Simulation summary

## Mn at the Σ9 (221)[1-10] symmetric tilt grain boundary in fcc Rh, one solute atom per 0.87 nm²
RPBE results
remark: the same calculation in r2SCAN missed its lab check
ΔE_seg for the most stable segregation site, bulk Rh substitutional reference (negative = attractive): -0.08 eV